Formula; Case; Theory; Remark; Result
the reaction Ru(cyclo[C(CH2CH3)CCHCHCH])(dmpd)* → Ru(dmpd)* + cyclo[C(CH2CH3)CCHCHCH]* on Ru(10-15); dmpd: 2,4-dimethylpentadienyl; harmonic transition-state theory on optB88-vdW//rev-vdW-DF2; the same calculation in rev-vdW-DF2 missed its lab check on barriers; "log₁₀ of the forward rate constant kf (s⁻¹) at 200 °C 4.8; log₁₀ of the forward rate constant kf (s⁻¹) at 300 °C 6.3; log₁₀ of the forward rate constant kf (s⁻¹) at 400 °C 7.4; log10 of the site-normalized backward rate constant in s⁻¹ at unit coverages, 300 °C 2.2"
RhO–acac bond cleavage in RhO(acac)*, leaving RhO* and acac*, on Rh(111); acac: acetylacetonate; harmonic transition-state theory on rev-vdW-DF2; "this method missed its lab check on barriers; DFT didn't follow the whole path"; "log₁₀ of the forward rate constant kf (s⁻¹) at 200 °C -0.5; log₁₀ of the forward rate constant kf (s⁻¹) at 300 °C 2.0; log₁₀ of the forward rate constant kf (s⁻¹) at 400 °C 3.7; log10 of the site-normalized backward rate constant in s⁻¹ at unit coverages, 300 °C 8.4"
the reaction O2* → 2 O* on Ir(111) precovered with 3.1 acac per nm²; 1.61 nm² cell, acac: acetylacetonate; harmonic transition-state theory on optB88-vdW//rev-vdW-DF2; "the same calculation in rev-vdW-DF2 missed its lab check on clean surfaces' barriers; the layer rearranges into a lower form than its reference; an adsorbed state may be short-lived; the layer has a lower arrangement that the search missed; the barrier may be far too high, as the path may not begin at the reactant's lowest pose; counts from the reactant's rearranged layer; the top may be too high, as its layer is in a higher form than the reactant's; the search may have missed a lower arrangement of the layer"; "log₁₀ of the forward rate constant kf (s⁻¹) at 200 °C 10.4; log₁₀ of the forward rate constant kf (s⁻¹) at 300 °C 10.9; log₁₀ of the forward rate constant kf (s⁻¹) at 400 °C 11.2"
bond scission of adsorbed MoOCl3 that gives MoCl3* and O* on molybdenum (321); -; harmonic transition-state theory on r2SCAN+rVV10//rev-vdW-DF2; "the same calculation in rev-vdW-DF2 missed its lab check on barriers; it probably has a faster way to split; a reactant or product has no intact minimum; further bonds break past the saddle"; "log₁₀ of the forward rate constant kf (s⁻¹) at 200 °C 7.8; log₁₀ of the forward rate constant kf (s⁻¹) at 300 °C 8.9; log₁₀ of the forward rate constant kf (s⁻¹) at 400 °C 9.6; base-10 logarithm of the reactive sticking coefficient at 300 °C 0.0"
the reaction CCO* → CO* + C* on Co(0001); -; harmonic transition-state theory on RPBE//rev-vdW-DF2; -; "log₁₀ of the forward rate constant kf (s⁻¹) at 200 °C 3.6; log₁₀ of the forward rate constant kf (s⁻¹) at 300 °C 5.2; log₁₀ of the forward rate constant kf (s⁻¹) at 400 °C 6.3; log10 of the site-normalized backward rate constant in s⁻¹ at unit coverages, 300 °C 6.6"
reaction Mo(N(CH3)2)4* → Mo(CH3NCH2)(N(CH3)2)3* + H* on Si-terminated tetragonal MoSi2(112); -; harmonic transition-state theory on r2SCAN+rVV10//rev-vdW-DF2; the same calculation in rev-vdW-DF2 missed its lab check on barriers; "log₁₀ of the forward rate constant kf (s⁻¹) at 200 °C 1.3; log₁₀ of the forward rate constant kf (s⁻¹) at 300 °C 3.4; log₁₀ of the forward rate constant kf (s⁻¹) at 400 °C 4.8; log10 of the site-normalized backward rate constant in s⁻¹ at unit coverages, 300 °C -10.3; base-10 logarithm of the reactive sticking coefficient at 300 °C -0.6"
the reaction Ti(N(CH3)2)2Cl2* + H* → Ti(N(CH3)2)Cl2* + HN(CH3)2* on N/Ti-terminated TiN(100); -; harmonic transition-state theory on optB88-vdW//rev-vdW-DF2; "the same calculation in rev-vdW-DF2 missed its lab check on barriers; the saddle is only one stage's, and another may be higher; DFT didn't follow the whole path"; "lg(kf/s⁻¹) at 200 °C, site-normalised, unit coverages -2.0; lg(kf/s⁻¹) at 300 °C, site-normalised, unit coverages 0.8; lg(kf/s⁻¹) at 400 °C, site-normalised, unit coverages 2.8; log10 of the site-normalized backward rate constant in s⁻¹ at unit coverages, 300 °C 5.1"
reaction Al(CH3)2Cl* + ScBr3* → Al(CH3)2BrCl* + ScBr2* on the Al/Sc-terminated Al3Sc(111) surface; -; harmonic transition-state theory on r2SCAN+rVV10//rev-vdW-DF2; "the same calculation in rev-vdW-DF2 missed its lab check on barriers; a lower path, on which other bonds change too, may exist; only an estimate, as no saddle converged"; "lg(kf/s⁻¹) at 200 °C, site-normalised, unit coverages -2.3; lg(kf/s⁻¹) at 300 °C, site-normalised, unit coverages 0.5; lg(kf/s⁻¹) at 400 °C, site-normalised, unit coverages 2.4; log10 of the site-normalized backward rate constant in s⁻¹ at unit coverages, 300 °C 9.9"